quartz-type germania, H_i-V_O pair, charge -1, C2 symmetry, atom: the defect's H, with 1 O as neighbours | r2SCAN (remark: the structure may be metastable in r2SCAN) | d(H···O) to the closest acceptor that O–H points towards 2.07 angstrom | D···A distance (O–H···O, nearest acceptor faced by the bond) 2.53 angstrom | donor–hydrogen–acceptor angle for O–H and the nearest acceptor it faces (O) 107 degrees